Simulation summary

At the r²SCAN+rVV10 level, the Cs8CrO5(N3)3F(001) surface (P1, No. 1) (spin polarization neglected) (remark: perhaps lowered by a distortion) shows a surface energy of 0.30 J/m².